First-principles data

A surface Rh atom (bonded to 9 Rh, and to C of the adsorbate; 0.1 Å above the adsorbate-free surface's top heavy atom) beside reacted MgCp2 (split into C5H5Mg (on Rh) and C5H5 (on Rh)) on bare Rh(111) (coverage 1.01 per nm²) was studied in r²SCAN+rVV10 (remark: other products may be lower), where its min. Rh-Rh bond distance equals 2.64 Å, its Rh-Rh bond length (max) equals 2.72 Å and its length of the Rh-C bond to the adsorbed species equals 2.10 Å.